Task: estimate the r2SCAN meta-GGA result for InGa2Se4 (space group P-42m) (-1.2% biaxial strain in the (100) plane).
Answer: near-Fermi-level density of states (DOS, window half-width ≈ 0.2 eV) 0.324 states/eV per atom

Task: estimate the HSEsol result for As2 Cu2 Lu1 (space group P3̄m1, No. 164).
Answer: near-Fermi-level density of states (DOS, window half-width ≈ 0.2 eV) 0.323 states/eV per atom